DFT results

With PBE0-D3(BJ), we obtain for the gas-phase reaction InCl2(NH2) → InCl2 + NH2 (remark: not checked against measurements) a bond dissociation enthalpy at 298 K of 275.8 kJ/mol and a reaction entropy at 298 K and 1 bar of 153 J/(mol K).